{"compound": "monoclinic LiHgSnI3", "space_group": "P21/m", "method": "r²SCAN+rVV10", "calculated smallest direct band-gap energy Eg,dir [eV]": 2.21, "calculated Eg (with SOC) [eV]": 2.05}
{"compound": "triclinic C5H7N3OS", "space_group": "P-1", "method": "HSE06 hybrid DFT", "calculated smallest direct band-gap energy Eg,dir [eV]": 5.09, "calculated Eg (with SOC) [eV]": 5.05}
{"compound": "monoclinic K3CeY2S6", "space_group": "C2/m", "method": "HSE06 hybrid DFT", "calculated smallest direct band-gap energy Eg,dir [eV]": 2.94}
{"compound": "PuO2(O2)·4H2O", "space_group": "C2/c", "method": "r²SCAN+rVV10", "calculated smallest direct band-gap energy Eg,dir [eV]": 1.41, "calculated Eg (with SOC) [eV]": 1.37}
{"compound": "KLiFe2Br8", "space_group": "P-3", "method": "HSE06 hybrid DFT", "calculated smallest direct band-gap energy Eg,dir [eV]": 3.02}
{"compound": "rhombohedral SrCaF4", "space_group": "R-3m", "method": "GW (G0W0 from r²SCAN)", "calculated smallest direct band-gap energy Eg,dir [eV]": 11.32, "Z factor at the valence band edge": 0.81, "CBM quasiparticle weight Z": 0.90, "calculated Eg (with SOC) [eV]": 11.10, "calculated SOC-corrected minimum direct gap [eV]": 11.29}
{"compound": "triclinic C14H17NO", "space_group": "P-1", "method": "HSE06 hybrid DFT", "calculated smallest direct band-gap energy Eg,dir [eV]": 3.98, "calculated Eg (with SOC) [eV]": 3.97}
{"compound": "Ca2NiCoN2", "space_group": "Pmmm", "method": "HSE06 hybrid DFT", "calculated smallest direct band-gap energy Eg,dir [eV]": 0.82}
{"compound": "monoclinic ZnGeAsP", "space_group": "Cc", "method": "HSE06 hybrid DFT", "calculated smallest direct band-gap energy Eg,dir [eV]": 1.68, "calculated Eg (with SOC) [eV]": 1.58}
{"compound": "monoclinic CsSrPS4", "space_group": "P21/m", "method": "r²SCAN+rVV10", "calculated smallest direct band-gap energy Eg,dir [eV]": 2.89}
{"compound": "triclinic LiTe2F9", "space_group": "P-1", "method": "r2SCAN meta-GGA", "calculated smallest direct band-gap energy Eg,dir [eV]": 5.01, "calculated Eg (with SOC) [eV]": 4.92}
{"compound": "monoclinic MgVF5", "space_group": "P21/c", "method": "r²SCAN+U", "calculated smallest direct band-gap energy Eg,dir [eV]": 1.89}